A neutral H interstitial in CdHgSSe (R3m) (28-atom cell, from the pure elements) was studied in PET-MAD-S 1.6 (machine-learned potential), where its defect formation enthalpy ΔH_f equals 0.58 eV.
Within TPSS, a neutral vacant Ti site in AlB2-type titanium diboride (P6/mmm, No. 191) (24-atom cell, Ti-rich) (remark: doubtful: it includes the strain energy of another functional's geometry) is found to have a defect formation enthalpy ΔH_f of 5.82 eV.
Within rev-vdW-DF2, neutral H at an interstitial site in trigonal HfZrSe₄ (P3̄m1, No. 164) (24-atom cell, from the pure elements) (remark: doubtful: it includes the strain energy of another functional's geometry) is found to have a defect formation enthalpy ΔH_f of 1.01 eV.
Within PET-OMat-S (machine-learned potential), a neutral Sc interstitial in ScIn3O6 (R3) (30-atom cell, from the pure elements) is found to have a defect formation enthalpy ΔH_f of -0.27 eV.
A neutral Ca self-interstitial in rhombohedral calcium cyanamide (CaCN₂) (R3̄m, No. 166) (32-atom cell, from the pure elements) was studied in DFT-LDA, where its defect formation enthalpy ΔH_f equals 1.71 eV.
A neutral Al vacancy in Ga4AlAs5 (I-4) (40-atom cell, from the pure elements) was studied in GGA-PBE (remark: doubtful: it includes the strain energy of another functional's geometry), where its defect formation enthalpy ΔH_f equals 3.17 eV.
Within MACE-MPA-0 (machine-learned potential), a neutral vacant Sc site (site 2 of 2) in rhombohedral LaGaSc₂O₆ (R3, No. 146) (40-atom cell, from the pure elements) is found to have a defect formation enthalpy ΔH_f of 11.29 eV.
Within SevenNet-l3i5+D3(BJ) (machine-learned potential), a neutral vacant Sr site (7-fold site) in orthorhombic Sr₂SnS₄ (Ama2, No. 40) (28-atom cell, from the pure elements) is found to have a defect formation enthalpy ΔH_f of 6.08 eV.